First-principles data

| crystal | space group | system | experimental value | method | calculated bandgap energy [eV] |
|---|---|---|---|---|---|
| NbTa2Mo3C6 | P-3m1, trigonal | - | - | HSE06 | 0.00 |
| Na3K3O2S | Cm, monoclinic | - | - | HSE06 | 2.31 |
| AlBAs2 | R3m, rhombohedral | pressurized to 10 GPa | - | LDA | 0.16 |
| Al2ScYN4 | C2/m, monoclinic | +1.2% equibiaxial strain in (010) | - | HSE06 | 1.92 |
| HfSrO3 | Cmcm, orthorhombic | - | HfSrO3 (cubic perovskite, Pm-3m): band gap = 6.1 eV | DD-r²SCANH | 5.73 |
| Au5IrCr2 | I4/mmm, tetragonal | - | - | WC | 0.00 |
| Ga2SeS | P3m1 | +1.5% uniaxial strain along [1-100] | - | HSE06+D3(BJ) | 1.88 |
| RbBrF | I4/mmm, tetragonal | - | - | AM05 | 2.31 |